Calculated properties

formula	symmetry	system	functional	remark	result	measured
hexagonal Mo₃MnIr₁₂	P6̄m2	double counting: fixed, bands: r2scan, kelvin: 600	r²SCAN+DMFT at 600 K with a fixed double counting	-	magnetic ions' share of the states at the poorer edge of the gap by DMFT, taken as 0 if there is no gap or a wide band sets it 0.00 %	-
nickeline (NiAs)	P63/mmc	(11-24) surface, no spin	r2SCAN meta-GGA	-	work function 4.92 eV	-
triclinic La₂Sn₂O₅	P1̄	-	r²SCAN+rVV10	-	net moment 0.00 μB per atom	-
tetragonal Mn₂Ti₃N₅	P4/mmm	-	r2SCAN meta-GGA	-	volume 12.5 Å³ per atom	-
hexagonal VMn₆C₃	P6₃mc	-	r2SCAN meta-GGA	-	energy of formation -0.04 eV per atom	-
monoclinic CaVSiO₄F	C2/c	-	r²SCAN+U	-	net moment 0.00 μB per atom	-
triclinic Fe₂O₃	P1̄	transition: Curie	HSE06 fit to orders, Monte Carlo	-	Curie temperature by the fit to orders in HSE06 799 K	Fe2O3 (maghemite (γ), inverse spinel, Fd-3m): Curie temperature 675 °C, or 948 K (obtained by extrapolation)
tetragonal LiB₅O₂N₄	P4̄m2	-	r2SCAN meta-GGA	-	volume 6.3 Å³ per atom	-
orthorhombic Cd₂BeTe₃	Cmc2₁	-	HSE06 hybrid DFT	-	volume 30.3 Å³ per atom	-
monoclinic Gd₂PdAuSe₅	C2/m	-	r²SCAN+rVV10	the magnetic order is undecided	net moment 0.00 μB per atom	-
orthorhombic MgAl₃GeN₅	Pmn2₁	NSP calculation	r2SCAN meta-GGA	-	volume 10.9 Å³ per atom	-
trigonal Sc₃B	P3̄m1	-	r2SCAN meta-GGA	-	density 3.15 g/cm³; energy above competing phases 36 meV/atom; cohesive energy 4.87 eV/atom; states at Fermi level 0.64 per eV per atom	-